First-principles data

Q: What does PET-OMAD-S (machine-learned potential) give for Cd₂AgGaTe₄ (I4̄2m)?
A: The compression modulus is 44 GPa.

Q: What does GGA-PBEsol give for Na4LiI5 (Immm)?
A: The compression modulus is 18 GPa.